DFT results

[MACE-MPA-0 (machine-learned potential)] Al2Ni3PdZr2 in P3m1: enthalpy of formation = -0.67 eV atom⁻¹
[mBEEF] Ba3CaS4 in Cmmm: hole effective mass mh* harmonically averaged over directions = 0.671 m0
[DFT (LDA)] O3RaSn in Pm-3m (remark: without LO-TO splitting): ω_max(Γ) = 592 cm-1
[DFT (LDA)] SSi2Te3 in Cm: enthalpy of formation = -0.14 eV atom⁻¹